Calculated properties

## HfO<sub>2</sub>(-111) (monoclinic, hydroxylated, 2.3 terminal OH nm⁻² + 2.3 bridging OH nm⁻²), N atom (in C6H18HfN3; bonded to 2 C and Hf, and to Hf of the surface; one of 2 alike) of the adsorbed product of the step O-H* + HfCp(NMe2)3 → O-Hf(NMe2)3* + CpH, adsorbed at an areal density of 0.76/nm²
r2SCAN+rVV10 results
remark: the product may have lower forms
shortest bond length N-C: 1.47 Å
longest bond length N-C: 1.48 Å
bond length N-Hf: 2.17 Å
bond length N-Hf (to the surface): 2.35 Å
height above the adsorbate-free surface's top heavy atom: 0.6 Å

## amorphous SiO<sub>2</sub> with a surface OH density of 4.1 nm⁻², N atom (in C9H24HfN3; bonded to 2 C and Hf; one of 2 alike) of the adsorbed product of the step O-H* + Hf(NEtMe)4 → O-Hf(NEtMe)3* + HNEtMe, adsorbed at an areal density of 0.69/nm²
r2SCAN+rVV10 results
remark: one small patch, and a learned potential made the glass; the surface is metastable, as it has a lower form; the product may have lower forms
shortest bond length N-C: 1.45 Å
longest bond length N-C: 1.46 Å
bond length N-Hf: 2.01 Å
height above the adsorbate-free surface's top heavy atom: 1.5 Å